* lanthanum ruthenium germanide (LaRuGe) [No. 129], (001) face: r²SCAN+rVV10 surface energy per unit area 0.6 J/m^2
* lead indium telluride (Pb4InTe5) [No. 139]: r²SCAN+rVV10 D_calc 7.85 g cm⁻³, energy relative to competing phases 27 meV atom⁻¹, atomization energy per atom 3.19 eV/atom, density of states at the Fermi level 0.13 per eV per atom
* indium aluminum oxide (In2Al4O9) [No. 165], B interstitial (B_i): r2SCAN (remark: may include the filling of a band) binding energy of an extra boron atom to the host lattice -4.83 eV
* CF2Nb2 [No. 164]: r2SCAN D_calc 6.20 g cm⁻³, atomization energy per atom 6.32 eV/atom, density of states at the Fermi level 0.233 per eV per atom
* Ir-Al compound IrAl3 [No. 194]: r2SCAN modulus of rigidity 63 GPa, Young's modulus (Y) 169 GPa
* V-Co-Al compound VCoAl [No. 63], (131) face: r2SCAN surface energy per unit area 2.4 J/m^2
* CrP2Se6 [No. 146]: r²SCAN+rVV10 energy of exfoliation 17.0 meV/Å^2, exfoliation energy per unit area without the van der Waals term 3.33 meV/Å^2
* indium(III) phosphide (InP), Si substitutional on P (Si_P): the study of a defect (r²SCAN+rVV10, along one configuration coordinate) room-temperature linewidth of the acceptor emission band 0.16 eV
* strontium calcium oxide (SrCa5O6) [No. 12]: LDA modulus of rigidity 81 GPa, Young's modulus (Y) 199 GPa
* AgMnF4 [P21/c], (001) surface: r²SCAN+U surface energy per unit area 0.5 J/m^2
* vanadium chromium silicide (VCr2Si6) [No. 21]: r2SCAN D_calc 5.01 g cm⁻³, energy relative to competing phases 25 meV atom⁻¹, atomization energy per atom 4.71 eV/atom, density of states at the Fermi level 0.24 per eV per atom
* IrSi2 [Fm-3m]: r2SCAN modulus of rigidity 28 GPa, Young's modulus (Y) 81 GPa
* zinc chromium titanium nitride (Zn8CrTi7N16) [No. 1]: r²SCANh D_calc 4.97 g cm⁻³, energy relative to competing phases 21 meV atom⁻¹
* Mg3SeTe2 [No. 9]: r²SCAN+rVV10 modulus of rigidity 14 GPa, Young's modulus (Y) 39 GPa
* ordered CuGaTe0.5Se1.5 [No. 5]: r²SCAN+rVV10 compression modulus 68 GPa
* silicon (Si): QSGW with the vertex QP energy gap at the vertex-corrected QSGW level 1.31 eV, Eg^dir (QSGW + vertex) 3.40 eV [measured: band gap = 1.1 eV (bulk), smallest direct gap = 3.48 eV]